monoclinic zirconium oxide, substitutional yttrium on the zirconium site paired with interstitial hydrogen (Y_Zr–H_i), defect charge 0, C1 point symmetry; RPBE at r2SCAN's lattice; bond length H-O (at the defect) 0.980 Å; distance H···O (to the nearest acceptor that the defect's H faces) 1.952 Å